| formula | symmetry | case | functional | remark | result |
|---|---|---|---|---|---|
| Sn2Cd6S4Te3Se | Fmm2 | - | r2SCAN | - | density 6.348 g cm⁻³; mean nearest-neighbour (NN) spacing 2.790 Å; unit cell dimension a 8.213 Å; unit cell dimension b 11.59 Å; unit cell dimension c 16.52 Å; average bond length from Se to its 6 closest atoms 2.939 Å |
| NaGeSbO5 | C2/c | Al dopant on a Ge site (AlGe), 1 in every 6 substituted | optB88-vdW | doubtful: it includes the strain energy of another functional's geometry | energy of substitution -1.89 eV |
| ordered CaS0.8Se0.2 | C2/m | (010) slab, thickness t = 8.0 Å | HSE06 | - | calculated E_gap 3.21 eV |
| Ta3Mo2Rh | P4/mmm | - | PBEsol | - | cell volume per atom 16.2 Å3/atom |
| TaW3Mo4 | P2/m | - | r2SCAN | - | E_f -0.05 eV atom⁻¹ |
| zirconium tantalum selenide (Zr2TaSe6) | C2/m | - | rVV10 | - | cell volume per atom 25.4 Å3/atom |
| Cu-Zn-Ga compound CuZn3Ga | Cmcm | (100) slab, thickness t = 6.4 Å | r2SCAN+D3(BJ)-ATM | doubtful: it includes the strain energy of another functional's geometry | γ_surf 1.12 J m-2 |
| strontium indium germanide (Sr5InGe2) | Fmmm | Pb dopant on an In site (PbIn), 1 in every 4 substituted | PET-OMAD-S (machine-learned potential) | - | energy of substitution -0.80 eV |
| Mg6Si2SO | C2/m | - | MACE-MPA-0 (machine-learned potential) | - | cell volume per atom 18.7 Å3/atom |
| lanthanum copper nitride (La3CuN3) | P4/mmm | neutral vacancy on the N sublattice (VN) (next to 1 Cu), 28-atom supercell | r2SCAN+SOC | - | DOS near EF (about ±0.4 eV) 0.275 states/eV per atom |
| Sb4STe5 | - | sheet | PBEsol | doubtful | electron affinity χ 4.22 eV |
| Ti-Au compound TiAu2 | I4/mmm | Si dopant on a Ti site (SiTi), 1 in every 9 substituted | PBEsol | - | energy of substitution 1.86 eV |
| tantalum niobium carbide (Ta2NbC3) | P-3m1 | neutral vacancy on the C sublattice (VC) (site 3 of 3), pure-element reservoirs, 48-atom supercell | HSE06 | doubtful: it includes the strain energy of another functional's geometry | defect formation energy 0.54 eV |
| Hf3TiNi2Si4 | Amm2 | - | MS-B86bl | - | DOS near EF (about ±0.4 eV) 0.427 states/eV per atom; enthalpy of mixing ΔH_mix from the P4/mbm end members Ti2NiSi2 and Hf2NiSi2 0.517 meV per atom |
| Y-Rh-Sn compound Y2RhSn | P21/m | - | r2SCAN+D3(BJ) | - | E_f -0.88 eV atom⁻¹ |
| Mo-Ru-Al compound MoRu4Al3 | P4/mmm | - | PBEsol | - | DOS near EF (about ±0.4 eV) 0.447 states/eV per atom |